DFT results

formula & space group & system & functional & remark & result & lab value \\
\hline
Mo₂N₃Ta & R32 & - & HSE06 hybrid DFT & - & DOS near E_F (about ±0.2 eV) 0.426 states/eV per atom & - \\
antiperovskite Mn₃NZn & Pm3̄m & - & r2SCAN+SOC & - & DOS near E_F (about ±0.2 eV) 0.349 states/eV per atom; largest local spin magnetic moment μ_spin 3.500 μ_B; max. abs. orbital moment on a single atom 0.006 μ_B & ordered moment = 0.617 μB (cubic, for Mn, 4.2 K, Mn I site) \\
Au₅Ti & Cmmm & - & vdW-DF-C09 & - & DOS near E_F (about ±0.2 eV) 0.759 states/eV per atom; spin polarization ratio near the Fermi energy 27.65 %; largest local spin magnetic moment μ_spin 0.492 μ_B & - \\
Ti6SnTe2 & P-62m & - & WC & - & DOS near E_F (about ±0.2 eV) 1.228 states/eV per atom; spin polarization ratio near the Fermi energy 18.26 %; largest local spin magnetic moment μ_spin 0.257 μ_B & - \\
HfNbO₄ & I4̄m2 & at 12 GPa & HSE03 & - & DOS near E_F (about ±0.2 eV) 0.571 states/eV per atom & - \\
MgPd₂Pt & P4/mmm & +2% biaxial strain in the (001) plane, other dimensions held & HSE12s & - & DOS near E_F (about ±0.2 eV) 0.559 states/eV per atom; Fermi velocity averaged over the Fermi surface 5.605 10⁵ m/s; strain-induced change in total energy 11.26 meV per atom; avg. in-plane stress (+ = tension) 5.625 GPa & - \\
Zn3Ga & I4/mmm & - & WC & - & DOS near E_F (about ±0.2 eV) 0.300 states/eV per atom; Fermi velocity averaged over the Fermi surface 13.93 10⁵ m/s & - \\
CuInPd₂ & Fm3̄m & - & r2SCAN+D3(BJ)-ATM & - & DOS near E_F (about ±0.2 eV) 0.378 states/eV per atom; Fermi velocity averaged over the Fermi surface 8.668 10⁵ m/s & - \\
Lu4O & Pm-3m & - & DFT (PBEsol) & doubtful & DOS near E_F (about ±0.2 eV) 1.108 states/eV per atom & - \\
ordered Sn₀.₅Ge₀.₅ & P3̄m1 & at 4 GPa & HSE06 hybrid DFT & - & DOS near E_F (about ±0.2 eV) 0.145 states/eV per atom & - \\
Ra2YMoO6 & Fm-3m & - & r2SCAN+rVV10 & - & DOS near E_F (about ±0.2 eV) 0.382 states/eV per atom & - \\
omega-titanium & - & - & r2SCAN+SOC & - & DOS near E_F (about ±0.2 eV) 0.837 states/eV per atom & - \\
ruthenium monoboride & P6₃/mmc & - & DFT (PBEsol) & - & DOS near E_F (about ±0.2 eV) 0.248 states/eV per atom; Fermi velocity averaged over the Fermi surface 6.837 10⁵ m/s; free-carrier plasma energy averaged over all directions 5.637 eV; Drude plasma frequency for light polarized in the basal plane 6.605 eV; unscreened plasma frequency along c 2.842 eV; (ρλ)_avg over directions 11.04 10⁻¹⁶ Ω m² & - \\
GeNiSiZr & Pmn2₁ & - & DFT (PBEsol) & - & DOS near E_F (about ±0.2 eV) 0.275 states/eV per atom; arithmetic mean of the Voigt and Reuss shear moduli 51.75 GPa; Young's modulus E in the Hill approximation 137.8 GPa; VRH Poisson's ratio 0.331; longitudinal sound velocity v_l (polycrystalline) 5.396 km/s; transverse elastic wave velocity in the polycrystal 2.712 km/s & - \\
Sn5C4Ge & Cm & - & r2SCAN+SOC & - & DOS near E_F (about ±0.2 eV) 0.040 states/eV per atom & - \\
OY₃ & P6₃22 & on the lattice of Sc3O & DFT (PBEsol) & - & DOS near E_F (about ±0.2 eV) 0.973 states/eV per atom & - \\
AlGaNSb & Pmc2₁ & - & HSE06 hybrid DFT & - & DOS near E_F (about ±0.2 eV) 0.137 states/eV per atom; arithmetic mean of the Voigt and Reuss shear moduli 46.07 GPa; Young's modulus E in the Hill approximation 118.6 GPa; VRH Poisson's ratio 0.287; longitudinal sound velocity v_l (polycrystalline) 5.402 km/s; transverse elastic wave velocity in the polycrystal 2.952 km/s & - \\
NiWP2 & P63/mmc & - & DFT-LDA & - & DOS near E_F (about ±0.2 eV) 0.249 states/eV per atom & - \\
MoSSe₃Ta & P3m1 & - & rev-vdW-DF2 & - & DOS near E_F (about ±0.2 eV) 0.446 states/eV per atom & - \\
CuRh₂Zr & P4/mmm & - & PBEsol+SOC & - & DOS near E_F (about ±0.2 eV) 0.872 states/eV per atom; Fermi velocity averaged over the Fermi surface 2.923 10⁵ m/s & - \\
Cd₂Mg₃Sr & P6/mmm & - & HSE06 hybrid DFT & - & DOS near E_F (about ±0.2 eV) 0.418 states/eV per atom & - \\
AuCa₂CuP₂ & P6̄m2 & - & r2SCAN meta-GGA & - & DOS near E_F (about ±0.2 eV) 0.174 states/eV per atom & - \\
Ge₂Pd₃PtSi₂ & Amm2 & - & HISS+SOC & - & DOS near E_F (about ±0.2 eV) 0.174 states/eV per atom & - \\
BaZn₃ & P4/mmm & - & DFT (PBEsol) & - & DOS near E_F (about ±0.2 eV) 0.592 states/eV per atom; arithmetic mean of the Voigt and Reuss shear moduli 8.22 GPa; Young's modulus E in the Hill approximation 22.91 GPa; free-carrier plasma energy averaged over all directions 5.677 eV; Drude plasma frequency for light polarized in the basal plane 6.364 eV; unscreened plasma frequency along c 3.960 eV & - \\